DFT results

When the first transition state in the aqueous cleavage of the Si-Si bond of SiH-Si at a corner of a ten-atom cage cut from silicon and capped with H, as on a (111) face (a cluster model of silicon) by OH⁻ with N(CH3)4⁺ (3 further explicit waters, etchant at 1 mol/L, its parts already together, associative path; at this point: Si-O forms) is calculated with ωB97M-V/SMD//B3LYP-D4, the WBI(Si–Si_leaving) is 0.90, the intrinsic atomic orbital partial charge on the central silicon atom is 0.17 e, the net atomic charge of the leaving Si from IAO population analysis is 0.15 e and the Wiberg index for the partially formed Si-O bond is 0.11.
When the intermediate on the aqueous HO2⁻ oxidation pathway for the Si-Si bond of the Si(OH)3-SiH2SiH3 silicon cluster (3 further explicit waters, etchant at 1 mol/L, multistep oxidation; at this point: adduct) is calculated with ωB97M-V/SMD//B3LYP-D4, the WBI(Si–Si_leaving) is 0.81, the intrinsic atomic orbital partial charge on the central silicon atom is 1.54 e and the net atomic charge of the leaving Si from IAO population analysis is 0.09 e.
When the first intermediate in the aqueous cleavage of the Si-Si bond of SiH3-SiH3 (a cluster model of silicon) by water (4 further explicit waters, in pure water, associative path; at this point: adduct) is calculated with ωB97M-V/SMD//B3LYP-D4, the WBI(Si–Si_leaving) is 0.97, the intrinsic atomic orbital partial charge on the central silicon atom is 0.54 e, the net atomic charge of the leaving Si from IAO population analysis is 0.32 e and the Wiberg bond order of the new Si–O bond is 0.33.
We ran ωB97M-V/SMD//B3LYP-D4 on the intermediate in the aqueous cleavage of the Si-Si bond of SiH(SiH3)2-SiH3 (a cluster model of silicon) by F⁻ (no further explicit waters, etchant at 1 mol/L, associative path; at this point: adduct) and found that its WBI(Si–Si_leaving) is 0.96, its intrinsic atomic orbital partial charge on the central silicon atom is 0.45 e, its net atomic charge of the leaving Si from IAO population analysis is 0.33 e and its Wiberg bond order of the new Si–F bond is 0.33.